We ran GGA-PBEsol on the (112) facet of LiSc₂Zn₄Al [P4/mmm] and found that its work function is 4.07 eV.

When CaCu2O3 [Pmmn] is calculated with r2SCAN+U+rVV10, with HSE06's ε∞, the highest vibration at Γ, with the longitudinal shift is 689 cm⁻¹ and the total width of the hyperbolic ranges is 339 cm⁻¹.

When Na₃Cu₃SeS₂ [Cmcm] is calculated with r2SCAN+rVV10, the calculated Kane energy of the transition across the least direct gap is 3.36 eV.

When Tl4CaTe3 [I4/mcm] (temperature: 300, bands: hse06, carriers: holes, doping: 19) is calculated with phonons at Γ and the response to a field (r2SCAN+rVV10), the static permittivity, as AMSET was given it is 47.7 and the polar phonon's effective energy is 13 meV.

We ran r2SCAN+rVV10 on KNaAl₂Te₄ [P4/mcc] and found that its net magnetic moment is 0.00 μB per atom.

We ran r²SCAN on HfZrOsPdSb₂ [Pmm2] and found that its volume is 21.2 Å³ per atom.

We ran r2SCAN+rVV10 on CdCr2Te3 [I-4m2] and found that its formation energy is -0.25 eV per atom.

When TiBr₂ (titanium dibromide) [P6₃/mmc] is calculated with G0W0@r2SCAN, the electrons' onset of fast impact ionisation by G0W0 is 2.3 eV, the holes' onset of fast impact ionisation by G0W0 is 4.4 eV, the lifetime of electrons 15 eV above the conduction bottom by G0W0 is 0.42 fs and the calculated band gap by G0W0, as the ionisation rates use it is 1.00 eV.

We ran r²SCAN on Ba₄In₆O₁₃ [Iba2] and found that its free path beyond which half of the heat is carried at 300 K by the Boltzmann equation in r2SCAN is 20.5 nm and its share of the heat-carrying phonons' scattering that is by four-phonon collisions at 300 K by the Boltzmann equation in r2SCAN is 12.1 %.

When the (101) facet of InGaS₂ [Pnma] is calculated with r2SCAN+rVV10, the ionization potential is 5.85 eV.

We ran Meep, on r2SCAN+rVV10 on As₂O₂S [P1] (gap: own, wavelength: 193, period: 100, width: 30, height: 150) and found that its wire-grid extinction ratio at 193 nm is 35.3 dB and its wire-grid transmittance at 193 nm is 28 %.

When KAgTa₂O₆ [R32] is calculated with r²SCAN, the formation energy is -2.57 eV per atom.

When the (110) facet of Ca₇LaPt₂ [C2/m] is calculated with r²SCAN, the surface energy is 0.45 J/m².

We ran r²SCAN on Ca₇MgPd [F4̄3m] and found that its shear modulus is 10 GPa and its Young's modulus is 27 GPa.

When the (110) facet of SrCu₄Sn₂ [I4/mcm] is calculated with r²SCAN, the surface energy is 0.95 J/m².

When MgZrNi₄ [F4̄3m] is calculated with r²SCAN, the calculated band gap is 0.00 eV.